We ran r2SCAN+U on MnPd₂F₈ (C2/c, no. 15) and found that its electron density of states mass is 5.0 m_e, its effective density of conduction states at 300 K is 2.8e+20 per cm³, its distance to the next conduction band of its spin is 0.00 eV, its hole mass is 3.8 m_e, its hole density of states mass is 5.1 m_e and its effective density of valence states at 300 K is 2.9e+20 per cm³.